PBEsol run on Bi3Se4Br (C2/m), +0.8% uniaxial strain along [010] finished: calculated electronic band gap = 0.87 eV
PBEsol run on ordered Hf0.5Zr0.5GeO4 (Cm), on the lattice of HfZrTi2O8 (remark: without LO-TO splitting) finished: highest Γ-point phonon frequency = 813 1/cm
PBEsol run on HfTi2O6 (C2) finished: static dielectric constant = 6.4
SevenNet-0 (machine-learned potential) run on TiNbCu2 (P4mm) finished: B_0 = 164 GPa
PBE run on RuRh (P-3m1) finished: basal-plane ρλ = 4.526 10⁻¹⁶ Ω m², c-axis resistivity–mean free path product = 6.623 10⁻¹⁶ Ω m²
PW91 run on TiSiN2O (P21), +3% biaxial strain in the (001) plane finished: calculated electronic band gap = 2.27 eV
PBEsol run on Li12Mn4SO11 (Amm2), +1% biaxial strain in the (010) plane (remark: not the ground state) finished: a-axis length = 3.596 Å, cell length b = 12.72 Å, lattice parameter c = 13.02 Å, crystal density = 2.850 g/cm³, ⟨d_NN⟩ = 1.897 Å, min. S–1NN distance = 2.207 Å
PBEsol run on PbAl2ZrO6 (Imm2), -1.5% biaxial strain in the (010) plane finished: atomic volume = 10.4 A^3/atom